[PET-OMat-S (machine-learned potential)] TiRuRhIn [#216]: polycrystalline shear modulus in the Voigt-Reuss-Hill approximation = 81.86 GPa, Hill-averaged Young's modulus = 213.7 GPa, elastic modulus C11 = 283.8 GPa, elastic modulus C12 = 132.1 GPa, elastic modulus C44 = 86.15 GPa, Poisson's ratio from the Hill-averaged bulk and shear moduli = 0.305
[EAM (force field)] TiNi₄Pt₅ [#123]: polycrystalline shear modulus in the Voigt-Reuss-Hill approximation = 51.57 GPa, Hill-averaged Young's modulus = 142.5 GPa, elastic modulus C11 = 295.2 GPa, elastic modulus C12 = 149.6 GPa, elastic modulus C13 = 184.9 GPa, elastic modulus C33 = 204.7 GPa
[SevenNet-l3i5 (machine-learned potential)] LuFe2CoC [P4/mmm] (remark: doubtful: the cell is unstable against strain in DFT): polycrystalline shear modulus in the Voigt-Reuss-Hill approximation = 67.37 GPa, Hill-averaged Young's modulus = 182.8 GPa, elastic modulus C11 = 355.2 GPa, elastic modulus C12 = 126.8 GPa, elastic modulus C13 = 145.3 GPa, elastic modulus C33 = 366.6 GPa
[MACE-MPA-0 (machine-learned potential)] Cd₆MnTe₇ [#160]: polycrystalline shear modulus in the Voigt-Reuss-Hill approximation = 12.23 GPa, Hill-averaged Young's modulus = 32.89 GPa, elastic modulus C11 = 56.10 GPa, elastic modulus C12 = 27.26 GPa, elastic modulus C13 = 22.82 GPa, elastic modulus C33 = 59.39 GPa
[PET-MAD-S 1.6+D3(BJ) (machine-learned potential)] CsRbLiSb [#11]: polycrystalline shear modulus in the Voigt-Reuss-Hill approximation = 7.25 GPa, Hill-averaged Young's modulus = 18.54 GPa, Poisson's ratio from the Hill-averaged bulk and shear moduli = 0.279, longitudinal acoustic velocity (polycrystalline average) = 2.557 km s⁻¹, shear sound speed (polycrystalline) = 1.416 km s⁻¹, Debye temperature Θ_D from the average sound velocity = 137.5 K
[SevenNet-0 (machine-learned potential)] MnZn₇ [#166]: polycrystalline shear modulus in the Voigt-Reuss-Hill approximation = 5.86 GPa, Hill-averaged Young's modulus = 17.04 GPa, elastic modulus C11 = 69.90 GPa, elastic modulus C12 = 56.93 GPa, elastic modulus C13 = 59.44 GPa, elastic modulus C33 = 66.15 GPa
[PET-OMat-S (machine-learned potential)] PbGa₂ [#139]: polycrystalline shear modulus in the Voigt-Reuss-Hill approximation = 9.75 GPa, Hill-averaged Young's modulus = 26.78 GPa, elastic modulus C11 = 48.18 GPa, elastic modulus C12 = 32.70 GPa, elastic modulus C13 = 27.85 GPa, elastic modulus C33 = 43.59 GPa
[SevenNet-l3i5+D3(BJ) (machine-learned potential)] InScO₃ [#160]: polycrystalline shear modulus in the Voigt-Reuss-Hill approximation = 55.02 GPa, Hill-averaged Young's modulus = 147.2 GPa, elastic modulus C11 = 239.9 GPa, elastic modulus C12 = 153.5 GPa, elastic modulus C13 = 81.79 GPa, elastic modulus C33 = 250.7 GPa